Simulation summary

## Ca3Co4O32P8SnSr4 [P1], carriers: holes
HSE06 with spin-orbit coupling where it matters, averaged at 300 K, over all directions results
remark: without spin-orbit coupling
HSE06 mean hole effective mass mh*: 21.16 mₑ

## Ba2Cu2HfSe5 [C2/m]
HSE06 with spin-orbit coupling where it matters, averaged at 300 K, over all directions results
HSE06 mean hole effective mass mh*: 0.60 mₑ

## Be2GeP4Si [I-4]
HSE06 with spin-orbit coupling where it matters, averaged at 300 K, over all directions results
HSE06 mean hole effective mass mh*: 0.45 mₑ

## arsenopyrite-type RuSSb
HSE06 with spin-orbit coupling where it matters, averaged at 300 K, over all directions results
HSE06 mean hole effective mass mh*: 0.65 mₑ

## tetragonal AgTe2Tm
HSE06 with spin-orbit coupling where it matters, averaged at 300 K, over all directions results
remark: without spin-orbit coupling
HSE06 mean hole effective mass mh*: 0.39 mₑ

## Ga2SiSe [I-42d]
HSE06 with spin-orbit coupling where it matters, averaged at 300 K, over all directions results
HSE06 mean hole effective mass mh*: 0.61 mₑ

## chalcopyrite magnesium silicon arsenide [I-42d]
HSE06 with spin-orbit coupling where it matters, averaged at 300 K, over all directions results
HSE06 mean hole effective mass mh*: 0.38 mₑ

## CuGa3As2Se2 [P-4m2]
HSE06 with spin-orbit coupling where it matters, averaged at 300 K, over all directions results
HSE06 mean hole effective mass mh*: 0.57 mₑ

## Ba2CdSe3 [Pnma]
HSE06 with spin-orbit coupling where it matters, averaged at 300 K, over all directions results
HSE06 mean hole effective mass mh*: 0.91 mₑ

## AgCu3In4Te8 [P1]
HSE06 with spin-orbit coupling where it matters, averaged at 300 K, over all directions results
HSE06 mean hole effective mass mh*: 0.43 mₑ

## Cu2In2TeS3 [C2]
HSE06 with spin-orbit coupling where it matters, averaged at 300 K, over all directions results
HSE06 mean hole effective mass mh*: 0.82 mₑ

## CdPSb [C2]
HSE06 with spin-orbit coupling where it matters, averaged at 300 K, over all directions results
HSE06 mean hole effective mass mh*: 0.20 mₑ

## Ca3Se4Sn [P4/mmm]
HSE06 with spin-orbit coupling where it matters, averaged at 300 K, over all directions results
HSE06 mean hole effective mass mh*: 0.10 mₑ

## ZnAlAsS [R3m]
HSE06 with spin-orbit coupling where it matters, averaged at 300 K, over all directions results
HSE06 mean hole effective mass mh*: 0.45 mₑ

## Ag2HgSSe3Sn [Cm]
HSE06 with spin-orbit coupling where it matters, averaged at 300 K, over all directions results
HSE06 mean hole effective mass mh*: 0.75 mₑ

## galena (lead sulphide) [Fm-3m]
HSE06 with spin-orbit coupling where it matters, averaged at 300 K, over all directions results
HSE06 mean hole effective mass mh*: 0.10 mₑ
lab value: hole mass = 0.1 m_e (halite, density-of-states)